- Zr_ad on free-standing ML 2H-WS₂: r²SCAN+rVV10 (remark: the same atoms are lower as another defect; not checked against measurements) binding energy of the free neutral atom to the sheet (positive if bound) 2.24 eV
- freestanding 2H-MoS₂ (monolayer, 4% biaxial tensile strain) with one adsorbed Au atom: HSE06 (remark: not checked against measurements) binding energy of the free neutral atom to the sheet (positive if bound) 0.48 eV
- S_ad on free-standing ML 2H-WSe₂: r²SCAN+rVV10 (remark: the same atoms are lower as another defect; not checked against measurements) binding energy of the free neutral atom to the sheet (positive if bound) 1.63 eV
- C_ad on free-standing ML 2H-MoTe₂: rev-vdW-DF2 (remark: the same atoms are lower as another defect; not checked against measurements) binding energy of the free neutral atom to the sheet (positive if bound) 3.06 eV
- an adatom of Y on free-standing monolayer 2H-MoSe2: rev-vdW-DF2 (remark: the same atoms are lower as another defect; not checked against measurements) binding energy of the free neutral atom to the sheet (positive if bound) 2.08 eV